First-principles data

HISS gives Cl at an interstitial site in a-InGaZnO4 (at a site where it rests at charge -1 as a chloride ion, with Cl bonded to Zn at 2.39 Å, In at 2.70 Å, Zn at 2.71 Å, In at 2.83 Å, Fermi level at the conduction band minimum, against ½Cl2) (remark: a learned potential made the glass; not checked against measurements; one site in one model; includes a lasting rearrangement of the glass) a formation energy (charge -1) of -1.43 eV.

optB88-vdW//rev-vdW-DF2 predicts that MoCp2 adsorbed on Mo(111) (remark: the same calculation in rev-vdW-DF2 missed its lab check) has a formation energy (against Mo(s), CH4(g) and H2(g)) of 7.70 eV.